Q: What does DFT (PBE) give for BaCaHfO6Sn (I-4, tetragonal) (remark: doubtful: the cell and its end members may not have kept one structure)?
A: The mixing energy relative to BaCaHf2O6 and BaCaSn2O6 in the I-42m structure is -11.63 meV/atom.